Relaxed structures from a DFT study of interstitial H in amorphous In-W-Zn oxide (In:W:Zn = 3:1:2)

They can include metastable forms and reference structures, such as a clean host or a free molecule. Learned potentials proposed many of the starting structures, and made any amorphous part.

A periodic cell (HIn30O95W10Zn20, charge -1), relaxed in HSE06:
156
Lattice="12.5461 0 0 0 12.5461 0 0 0 12.5461" pbc="T T T"
O 11.318 1.457 0.137
O 6.699 3.546 0.174
O 4.409 0.618 0.294
O 8.729 5.701 0.261
O 12.42 4.246 0.381
O 9.56 8.669 0.472
O 7.479 10.878 0.505
O 1.633 1.728 0.593
O 11.444 10.637 0.619
W 5.487 2.004 0.717
Zn 6.753 5.498 0.659
In 1.832 8.732 0.889
O 1.659 10.974 0.988
O 7.193 8.261 1.075
O 4.935 6.158 1.173
O 4.893 10.395 1.167
O 9.381 2.74 1.313
O 9.491 12.529 1.325
O 1.136 6.667 1.35
O 4.455 3.217 1.534
In 5.025 8.234 1.66
W 10.43 1.338 1.94
In 8.971 7.258 1.919
Zn 9.206 4.511 2.024
O 12.126 0.129 2.149
O 12.526 8.893 2.07
In 6.23 11.724 2.139
O 6.131 1.313 2.32
W 1.139 2.215 2.259
W 12.236 10.83 2.393
In 3.115 10.947 2.438
O 11.976 2.632 2.586
O 1.897 3.746 2.578
Zn 4.425 4.895 2.558
O 7.664 5.736 2.57
O 3.083 8.827 2.627
O 10.564 6.088 2.672
Zn 12.241 7.137 2.865
O 1.883 1.078 3.401
O 4.509 11.915 3.424
O 5.563 7.736 3.581
O 11.002 10.705 3.572
O 1.166 10.877 3.554
O 10.051 1.302 3.667
O 9.065 8.423 3.747
O 7.17 10.933 3.801
O 3.353 5.818 3.938
O 9.116 3.972 4.083
O 5.686 4.136 4.12
Zn 5.787 2.135 4.319
Zn 1.661 4.906 4.258
Zn 6.562 9.176 4.287
In 7.464 5.194 4.547
O 0.061 6.051 4.487
In 3.624 7.894 4.553
In 10.656 5.305 4.704
O 7.464 1.423 4.927
O 4.343 1.228 5.418
In 9.234 2.349 5.447
O 1.51 3.224 5.389
Zn 4.614 5.21 5.362
O 1.817 8.469 5.427
O 4.782 9.539 5.401
In 4.593 11.608 5.44
In 7.956 12.018 5.391
In 2.232 1.186 5.49
O 9.044 6.41 5.549
W 9.342 8.42 5.506
O 11.101 8.146 5.653
In 1.048 10.32 5.686
O 9.288 10.265 5.832
O 7.432 8.401 5.951
O 0.167 0.838 6.099
Zn 12.313 2.748 6.245
O 10.748 3.78 6.214
Zn 0.675 7.13 6.18
In 11.085 11.392 6.157
O 2.631 11.659 6.22
O 9.678 0.393 6.332
O 1.969 5.562 6.355
O 4.521 6.886 6.429
O 4.034 3.818 6.585
O 6.282 11.677 6.637
O 7.182 4.796 6.674
H 0.426 0.42 6.974
In 5.68 8.706 7.109
W 2.338 4.041 7.198
Zn 4.464 1.729 7.338
O 6.269 2.312 7.418
O 2.476 2.058 7.576
Zn 8.062 6.516 7.587
O 8.796 2.674 7.697
O 9.461 8.011 7.707
O 0.527 3.691 7.868
O 0.476 7.045 8.132
W 7.11 3.63 8.19
O 4.733 10.211 8.248
In 4.457 6.142 8.386
O 6.332 7.238 8.42
O 10.43 11.232 8.377
O 0.953 12.347 8.354
Zn 11.169 7.401 8.466
In 2.885 11.33 8.529
O 7.603 0.079 8.597
O 4.557 0.194 8.586
In 9.595 0.707 8.574
In 10.306 3.844 8.598
O 1.492 9.742 8.563
O 7.238 9.997 8.635
W 6.214 11.515 8.615
O 11.247 1.939 8.785
O 2.775 4.719 8.822
O 5.595 4.495 8.85
O 8.485 5.133 8.941
In 0.824 1.737 9.101
Zn 0.459 5.131 9.239
In 9.229 9.52 9.19
In 12.325 10.771 9.181
O 11.049 5.639 9.371
In 1.619 8.026 9.697
O 7.332 2.959 9.927
O 3.55 7.257 9.853
O 11.229 8.984 9.859
Zn 6.682 7.387 10.277
O 0.679 3.318 10.505
O 5.937 11.724 10.457
O 2.326 1.151 10.573
Zn 4.313 0.576 10.681
O 1.028 6.226 10.729
O 8.552 7.896 10.697
O 9.226 0.691 10.774
Zn 5.827 3.986 10.829
O 3.233 11.18 10.752
O 9.964 3.699 10.909
In 9.52 5.837 10.907
O 12.38 11.903 10.894
O 9.046 10.496 11.128
O 5.887 5.908 11.231
O 4.553 2.619 11.336
O 6.341 9.113 11.304
Zn 7.621 12.185 11.342
Zn 11.631 2.948 11.567
In 2.5 3.014 11.583
O 0.91 8.818 11.575
Zn 4.543 10.105 11.718
In 8.448 2.555 11.766
In 3.935 6.382 11.801
In 1.673 12.132 11.821
In 10.597 12.146 11.937
In 11.411 8.837 12.002
O 11.49 6.67 12.204
O 2.462 4.968 12.316
W 7.903 9.316 12.254
O 6.984 1.153 12.354
W 0.55 5.775 12.445
O 3.688 8.347 12.468

A periodic cell (In30O95W10Zn20), relaxed in r2SCAN:
155
Lattice="12.5461 0 0 0 12.5461 0 0 0 12.5461" pbc="T T T"
O 11.24 1.526 0.176
O 6.635 3.626 0.209
O 4.325 0.686 0.299
O 8.709 5.741 0.302
O 12.385 4.27 0.353
O 1.563 1.736 0.52
O 9.585 8.705 0.511
O 7.496 10.97 0.493
O 11.507 10.692 0.649
W 5.407 2.08 0.742
Zn 6.733 5.587 0.664
In 1.859 8.767 0.847
O 1.656 11.016 0.995
O 4.924 10.498 1.149
O 4.921 6.249 1.185
O 7.219 8.388 1.172
O 9.508 12.543 1.349
O 9.272 2.76 1.444
O 1.126 6.712 1.355
O 4.342 3.29 1.526
In 5.054 8.332 1.64
W 10.396 1.404 1.946
Zn 9.134 4.59 2.041
In 8.976 7.333 1.972
O 0.009 8.937 2.101
In 6.299 11.82 2.143
O 12.196 0.189 2.163
W 1.083 2.189 2.223
O 6.04 1.406 2.365
W 12.401 10.874 2.395
In 3.174 11.014 2.419
O 1.803 3.756 2.511
Zn 4.4 4.935 2.516
O 11.91 2.646 2.617
O 7.597 5.84 2.585
O 3.111 8.858 2.575
O 10.535 6.152 2.704
Zn 12.262 7.171 2.89
O 1.956 1.116 3.342
O 1.292 10.959 3.538
O 4.612 11.883 3.463
O 5.584 7.97 3.643
O 11.154 10.797 3.673
O 10.096 1.135 3.76
O 8.968 8.527 3.808
O 7.305 11.03 3.773
O 3.313 5.794 3.887
O 9.023 4.03 4.085
O 5.626 4.162 4.086
Zn 6.949 9.179 4.05
Zn 1.607 4.879 4.19
Zn 5.665 2.169 4.305
In 3.584 7.832 4.439
O 0.002 5.985 4.452
In 7.365 5.289 4.559
In 10.534 5.419 4.75
O 7.327 1.441 4.953
O 1.607 8.287 5.16
In 10.994 12.245 5.156
O 4.231 1.289 5.415
O 1.441 3.254 5.358
Zn 4.548 5.172 5.356
In 2.05 1.161 5.505
In 9.029 2.478 5.515
In 4.571 11.718 5.471
In 7.872 12.051 5.506
O 8.886 6.514 5.597
O 11.081 8.068 5.621
W 9.371 8.612 5.604
O 12.508 0.914 5.746
O 4.122 9.587 5.651
O 9.535 10.435 5.78
O 7.43 8.739 5.983
Zn 12.186 2.794 6.092
Zn 0.493 7.045 6.117
O 10.636 3.869 6.252
O 1.941 5.605 6.301
O 4.51 6.905 6.339
In 2.038 9.869 6.253
O 9.543 0.545 6.373
O 2.647 11.806 6.382
O 3.968 3.842 6.622
O 6.234 11.435 6.641
O 7.082 4.806 6.671
In 5.601 8.812 7.014
W 2.231 4.077 7.175
Zn 4.358 1.8 7.336
O 6.175 2.34 7.442
O 2.366 2.069 7.545
Zn 8.024 6.546 7.544
O 8.703 2.728 7.739
O 9.447 8.11 7.678
O 0.406 3.723 7.796
O 0.44 7.09 8.07
W 7.019 3.667 8.213
In 4.401 6.197 8.322
O 6.294 7.331 8.341
O 4.672 10.255 8.346
O 1.55 9.761 8.353
O 0.934 12.328 8.406
O 7.492 0.143 8.522
Zn 11.138 7.425 8.459
O 4.573 0.299 8.64
In 9.528 0.721 8.605
In 10.259 3.907 8.564
O 10.291 11.299 8.585
In 2.862 11.543 8.725
W 6.165 11.504 8.711
O 2.65 4.76 8.82
O 7.228 10.034 8.804
O 11.15 1.989 8.853
O 5.507 4.565 8.886
O 8.429 5.207 8.941
In 0.715 1.741 9.015
In 12.243 10.858 9.13
In 9.249 9.575 9.233
Zn 0.424 5.109 9.259
O 11.025 5.688 9.377
In 1.554 8.059 9.652
O 3.507 7.315 9.804
O 11.304 8.999 9.816
O 7.242 3.011 9.967
Zn 6.676 7.479 10.2
O 2.319 1.205 10.491
O 0.608 3.343 10.453
O 5.898 11.752 10.555
Zn 4.322 0.718 10.706
O 0.969 6.273 10.708
O 8.562 7.946 10.697
O 9.136 0.732 10.827
O 3.191 11.235 10.824
O 9.905 3.751 10.947
Zn 5.778 4.098 10.86
In 9.489 5.892 10.925
O 12.352 11.97 10.9
O 5.916 6.019 11.237
O 9.151 10.499 11.221
O 4.524 2.698 11.335
O 6.36 9.142 11.341
Zn 7.57 12.252 11.42
Zn 11.58 2.983 11.533
In 2.447 3.08 11.506
O 0.927 8.891 11.532
Zn 4.579 10.201 11.714
In 8.37 2.621 11.78
In 3.931 6.457 11.769
In 10.566 12.16 11.939
In 1.633 12.258 11.854
In 11.42 8.906 11.998
O 11.461 6.733 12.218
O 2.448 5.026 12.288
W 7.934 9.37 12.278
O 6.931 1.209 12.431
W 0.522 5.816 12.442
O 3.725 8.435 12.423
